At the PET-MAD-S 1.6 (machine-learned potential) level, Zr₄Ga₂CN [P-3m1] shows a second-order elastic constant C44 of 101.8 GPa, a Poisson's ratio (Voigt–Reuss–Hill average) of 0.203, a polycrystalline longitudinal sound velocity of 6.221 km/s, a transverse sound velocity v_t of the polycrystalline aggregate of 3.796 km/s and a Debye temperature from elastic constants of 489.6 K.
According to SevenNet-0 (machine-learned potential), CoIn₂ [I4/mcm] has a second-order elastic constant C44 of 17.21 GPa, a Poisson's ratio (Voigt–Reuss–Hill average) of 0.357, a polycrystalline longitudinal sound velocity of 3.176 km/s, a transverse sound velocity v_t of the polycrystalline aggregate of 1.499 km/s and a Debye temperature from elastic constants of 187.8 K.
According to MACE-MPA-0 (machine-learned potential), Zr₄CuZn [P4/mmm] has a second-order elastic constant C44 of 68.16 GPa, a Poisson's ratio (Voigt–Reuss–Hill average) of 0.338, a polycrystalline longitudinal sound velocity of 4.728 km/s, a transverse sound velocity v_t of the polycrystalline aggregate of 2.341 km/s and a Debye temperature from elastic constants of 288.4 K.
At the MACE-MPA-0 (machine-learned potential) level, MgZn₂In₂O₆ [R3m] shows a second-order elastic constant C44 of 48.18 GPa, a Poisson's ratio (Voigt–Reuss–Hill average) of 0.335, a polycrystalline longitudinal sound velocity of 5.803 km/s, a transverse sound velocity v_t of the polycrystalline aggregate of 2.889 km/s and a Debye temperature from elastic constants of 407.8 K.
According to PET-OMAD-S (machine-learned potential), ScPd₂Cu [P4/mmm] has a second-order elastic constant C44 of 74.77 GPa, a Poisson's ratio (Voigt–Reuss–Hill average) of 0.302, a polycrystalline longitudinal sound velocity of 5.037 km/s, a transverse sound velocity v_t of the polycrystalline aggregate of 2.684 km/s and a Debye temperature from elastic constants of 364.6 K.
According to MACE-MPA-0 (machine-learned potential), NbAg₄ [I4/m] has a second-order elastic constant C44 of 49.69 GPa, a Poisson's ratio (Voigt–Reuss–Hill average) of 0.357, a polycrystalline longitudinal sound velocity of 3.953 km/s, a transverse sound velocity v_t of the polycrystalline aggregate of 1.864 km/s and a Debye temperature from elastic constants of 238.2 K.
According to PBEsol, MgYCuP₂ [P3m1] has a second-order elastic constant C44 of 48.28 GPa, a Poisson's ratio (Voigt–Reuss–Hill average) of 0.247, a polycrystalline longitudinal sound velocity of 5.827 km/s, a transverse sound velocity v_t of the polycrystalline aggregate of 3.378 km/s and a Debye temperature from elastic constants of 422.9 K.
According to PET-OMAD-S+D3(BJ) (machine-learned potential), MgCd4Te5 [I-4] has a second-order elastic constant C44 of 17.26 GPa, a Poisson's ratio (Voigt–Reuss–Hill average) of 0.377, a polycrystalline longitudinal sound velocity of 3.243 km/s, a transverse sound velocity v_t of the polycrystalline aggregate of 1.440 km/s and a Debye temperature from elastic constants of 151.1 K.
At the MACE-MPA-0 (machine-learned potential) level, ordered Ba₅Mg₀.₅Cd₀.₅ [I4/mmm] shows a second-order elastic constant C44 of 7.62 GPa, a Poisson's ratio (Voigt–Reuss–Hill average) of 0.264, a polycrystalline longitudinal sound velocity of 2.378 km/s, a transverse sound velocity v_t of the polycrystalline aggregate of 1.347 km/s and a Debye temperature from elastic constants of 117.2 K.
According to PET-OMat-S (machine-learned potential), Ti₃Cu₂Al₃ [P3m1] has a second-order elastic constant C44 of 41.29 GPa, a Poisson's ratio (Voigt–Reuss–Hill average) of 0.303, a polycrystalline longitudinal sound velocity of 5.842 km/s, a transverse sound velocity v_t of the polycrystalline aggregate of 3.104 km/s and a Debye temperature from elastic constants of 410.9 K.
At the PET-OMat-S (machine-learned potential) level, Mo₂RhNi [I4/mmm] shows a second-order elastic constant C44 of 142.7 GPa, a Poisson's ratio (Voigt–Reuss–Hill average) of 0.317, a polycrystalline longitudinal sound velocity of 5.985 km/s, a transverse sound velocity v_t of the polycrystalline aggregate of 3.098 km/s and a Debye temperature from elastic constants of 428.8 K.
According to SevenNet-l3i5 (machine-learned potential), Cd2Ga2O5 [R3m] has a second-order elastic constant C44 of 21.94 GPa, a Poisson's ratio (Voigt–Reuss–Hill average) of 0.432, a polycrystalline longitudinal sound velocity of 5.085 km/s, a transverse sound velocity v_t of the polycrystalline aggregate of 1.760 km/s and a Debye temperature from elastic constants of 252.3 K.